Computed values

We ran DFT-r2SCAN on Zr3As2P (P-3m1) and found that its mean Bader basin volume (Zr) is 14.2 Å³, its mean Bader basin volume (As) is 26.1 Å³ and its mean Bader basin volume (P) is 23.7 Å³.